At the DD-RSH-CAM level, the point defect H_F in fluorite calcium difluoride shows a maximum stable charge state of 2 e and a lowest stable charge state of -2 e.